DFT results

When the (101) surface of Ba3In2As4 (space group C2/c) is calculated with the study of adsorption in HSE06+D4 (starting from r²SCAN+rVV10's structures), the adsorption energy of S by HSE06+D4 is -0.83 eV. We ran the study of adsorption in HSE06+D4 (starting from r²SCAN+rVV10's structures) on the (100) surface plane of RaTe (space group Fm-3m, no. 225) and found that its adsorption energy of S by HSE06+D4 is 0.16 eV. We ran the study of adsorption in HSE06+D4 (starting from r²SCAN+rVV10's structures) on the (110) surface of TlIn7P8 (space group P-42m) and found that its adsorption energy of S by HSE06+D4 is -0.36 eV.